Ag3CuNi2Sn2 (Amm2, #38), neutral vacant Ag site (next to 4 Ag, 4 Ni and 4 Sn), 32 atoms per supercell, pure elements as reference; DFT (r2SCAN) (remark: doubtful: it includes the strain energy of another functional's geometry); E_form 0.0 eV
MgGeN2 (P3m1, #156), neutral Mg antisite on the Ge site, 36 atoms per supercell, pure elements as reference; LAK (remark: doubtful: it includes the strain energy of another functional's geometry); E_form 0.6 eV
Li2AgAlN2 (Pmn2_1, #31), neutral vacant Ag site, 24 atoms per supercell, pure elements as reference; MACE-MPA-0 (machine-learned potential); E_form -0.8 eV
Ge5Si (Imm2, #44), neutral Ge antisite on the Si site, in-plane strain: -0.75% biaxial, plane: (001), cell size: 54 atoms, μ_Ge at the Ge-rich limit; DFT (r2SCAN) (remark: doubtful: it includes the strain energy of another functional's geometry); E_form 0.0 eV
WMoS4 (P-6m2), neutral W vacancy, 24-atom cell, from the pure elements; DFT (LDA) (remark: doubtful: it includes the strain energy of another functional's geometry); E_form 6.6 eV
rhombohedral GeSb2Te4, neutral Te antisite on the Ge site, 28 atoms per supercell, pure elements as reference; SevenNet-l3i5 (machine-learned potential); E_form 0.2 eV
TaMoS2Te2 (P-6m2, #187), neutral Te antisite on the Ta site, 24 atoms per supercell, pure elements as reference; DFT (PBE) (remark: doubtful: it includes the strain energy of another functional's geometry); E_form 5.2 eV
MoSi2 (Fmmm, #69), neutral Mo antisite on the Si site, in-plane strain: +0.75% biaxial, plane: (110), cell size: 27 atoms, μ_Si at the Si-rich limit; DFT (PBE); E_form 5.1 eV
Cd3Zn2S4Se (Cm, #8), neutral vacant Zn site (next to 3 S and 1 Se), 30 atoms per supercell, pure elements as reference; SevenNet-l3i5 (machine-learned potential); E_form 3.1 eV
Al2SeS (P-6m2), neutral Al-on-S antisite, 72-atom cell, from the pure elements; MACE-MPA-0+D3(BJ) (machine-learned potential); E_form 3.8 eV
alpha-Ti, neutral B interstitial, 36 atoms per supercell, pure elements as reference; PET-OMAD-S (machine-learned potential); E_form 0.0 eV
Li2TaNbO6 (R3, #146), neutral vacant Li site (site 2 of 2), 40 atoms per supercell, pure elements as reference; DFT (PBEsol); E_form 5.2 eV
TaNb5N6 (Pmm2, #25), neutral vacant N site (site 1 of 4), 24 atoms per supercell, pure elements as reference; DFT (PBE) (remark: doubtful: it includes the strain energy of another functional's geometry); E_form 4.6 eV
ordered Si0.5Ge0.5 (Imm2, #44), neutral Si antisite on the Ge site (site 5 of 5), Si-rich limit, 30-atom supercell; DFT (LDA); E_form 0.0 eV
BaThBr6 (Pmma), neutral Ba interstitial, 32-atom cell, from the pure elements; rVV10 (remark: doubtful: this method may have relaxed the cell to another structure than the given one); E_form -0.1 eV
ZnCdC2O6 (R-3, #148), neutral vacant O site, 40 atoms per supercell, pure elements as reference; DFT (LDA) (remark: doubtful: it includes the strain energy of another functional's geometry); E_form 4.9 eV
CaPbMo2O8 (I-4, #82), neutral vacant Mo site (site 2 of 2), 24 atoms per supercell, pure elements as reference; r2SCAN+rVV10 (remark: doubtful: it includes the strain energy of another functional's geometry); E_form 15.3 eV
C15 ScAl2, neutral Al antisite on the Sc site, Sc-rich limit, 24-atom supercell; DFT (r2SCAN); E_form 2.7 eV
In3PAs2 (I-4m2, #119), neutral In antisite on the P site, (001) biaxial strain ε = -1.5%, 30-atom cell, relative to the pure elements; DFT (PBE) (remark: doubtful: it includes the strain energy of another functional's geometry); E_form 2.4 eV
Hf3WAl2C2 (P3m1, #156), neutral vacant Hf site (site 2 of 3), 32 atoms per supercell, pure elements as reference; DFT (LDA) (remark: doubtful: it includes the strain energy of another functional's geometry); E_form 6.2 eV
ordered Cd0.75Zn0.25S (P-42m, #111), neutral Zn self-interstitial, (001) biaxial strain ε = -0.5%, 32-atom cell, relative to the pure elements; DFT (r2SCAN); E_form 2.5 eV
ScIn3AlN5 (R3m), neutral N vacancy (site 1 of 5), 30-atom cell, from the pure elements; DFT (PBEsol); E_form 4.2 eV
TaMoC2 (P-6m2), neutral H interstitial, 36-atom cell, from the pure elements; optB88-vdW (remark: doubtful: it includes the strain energy of another functional's geometry); E_form -0.2 eV
WMoC (P3m1), neutral W vacancy, 27-atom cell, from the pure elements; DFT (PBEsol); E_form 2.3 eV
inverse spinel Cd2SnO4 (Imma), neutral Cd interstitial, 28-atom cell, from the pure elements; MACE-MPA-0 (machine-learned potential); E_form 1.7 eV
MgCu2-type ZrFe2, neutral vacant Fe site, Zr-rich limit, 24-atom supercell; DFT (PBE) (remark: doubtful: it includes the strain energy of another functional's geometry); E_form 2.1 eV
Pt2Si3 (P63/mmc), neutral Pt vacancy, 40-atom cell, Pt-rich; MACE-MPA-0 (machine-learned potential); E_form 2.7 eV
CsCl-type LaHg (Pm-3m, #221), neutral vacant Hg site, Hg-rich limit, 32-atom supercell; DFT (PBE); E_form 1.5 eV
NaLiHg (P-6m2, #187), neutral vacant Hg site, 36 atoms per supercell, pure elements as reference; PET-OMat-S (machine-learned potential); E_form 1.0 eV
L10 PdZn (P4/mmm), neutral H interstitial, 32-atom cell, Zn-rich; DFT (PBEsol); E_form 0.7 eV
Ta2VC3 (I4/mmm, #139), neutral vacant Ta site, 30 atoms per supercell, pure elements as reference; SevenNet-0 (machine-learned potential); E_form 3.6 eV
ordered WS0.5Se1.5 (P3m1, #156), neutral vacant S site, 24 atoms per supercell, pure elements as reference; PBE+D3(BJ); E_form 3.8 eV